{"compound": "atomic Sc adsorbed on Al/Sc-terminated Al3Sc(111) precovered with 10.3 N per nm²", "system": "lateral cell area: 1.16 nm²", "method": "rev-vdW-DF2", "remark": "the surface itself rearranges; may include a further rebuilding of the surface", "smallest bond length between Sc of the adsorbate and Al of the surface [Å]": 2.75}